First-principles data

At the TM level, Al2CuAgTi2 (P-6m2) shows a near-Fermi-level density of states (DOS, window half-width ≈ 0.2 eV) of 0.954 states/eV per atom.
At the PBEsol level, Sn2LaBaO6 (Fm-3m) (cell parameters taken from BaLaAl2O6) (remark: doubtful: the average over energy may be far from the value at the Fermi level itself, and can even change the other way) shows a near-Fermi-level density of states (DOS, window half-width ≈ 0.2 eV) of 0.602 states/eV per atom.
At the rVV10 level, AuNi4Sc (F-43m) shows a near-Fermi-level density of states (DOS, window half-width ≈ 0.2 eV) of 1.121 states/eV per atom.
According to TASK, AlPt2Ni2 (C2/m) has a near-Fermi-level density of states (DOS, window half-width ≈ 0.2 eV) of 1.029 states/eV per atom.
At the HSE06 level, VTaZr2N4 (P3m1) (remark: doubtful: the average over energy may be far from the value at the Fermi level itself, and can even change the other way) shows a near-Fermi-level density of states (DOS, window half-width ≈ 0.2 eV) of 0.247 states/eV per atom.
According to rev-vdW-DF2, Ru5Ta (P-62m) has a near-Fermi-level density of states (DOS, window half-width ≈ 0.2 eV) of 1.044 states/eV per atom.
According to HISS, CoN (F-43m) has a near-Fermi-level density of states (DOS, window half-width ≈ 0.2 eV) of 0.613 states/eV per atom and a Fermi-surface average of vF of 5.688 10⁵ m/s.
At the rVV10 level, MoZrSe3Te (P3m1) shows a near-Fermi-level density of states (DOS, window half-width ≈ 0.2 eV) of 0.452 states/eV per atom.
At the LAK level, YRh2NiB (P4/mmm) (-2% uniaxial strain along [100]) shows a near-Fermi-level density of states (DOS, window half-width ≈ 0.2 eV) of 0.066 states/eV per atom.
At the WC level, IrMoTa2 (Fm-3m) (cell parameters taken from Ta2NbIr) shows a near-Fermi-level density of states (DOS, window half-width ≈ 0.2 eV) of 0.767 states/eV per atom and a Fermi-surface average of vF of 4.141 10⁵ m/s.
According to rev-vdW-DF2, Cu2IrHf (P4/mmm) (cell parameters taken from HfIrRh2) has a near-Fermi-level density of states (DOS, window half-width ≈ 0.2 eV) of 0.736 states/eV per atom and a Fermi-surface average of vF of 3.472 10⁵ m/s.
According to r²SCAN, Co4Eu2AsP3 (Amm2) (remark: doubtful: it relaxed to a cell whose proportions differ from the given one's by over 8%) has a near-Fermi-level density of states (DOS, window half-width ≈ 0.2 eV) of 0.692 states/eV per atom, a spin polarisation near the Fermi level of 39.36 %, a modulus of rigidity (Hill average) of 36.76 GPa, a polycrystalline Young's modulus (Hill) of 93.02 GPa, a maximum local spin moment of 6.796 Bohr magnetons and a ν (Hill average) of 0.265.